DFT results

Co4Pt3Ni (Immm) / EAM (force field) / volume 12.3 Å³/atom
orthorhombic AgAlS$_2$ (Pna2$_1$), (010) surface plane, 7.9 Å thick film / GW (G0W0 from PBE) / theoretical band gap 3.88 eV; vs expt.: bulk AgAlS2 (chalcopyrite, I-42d): band gap = 3.13 eV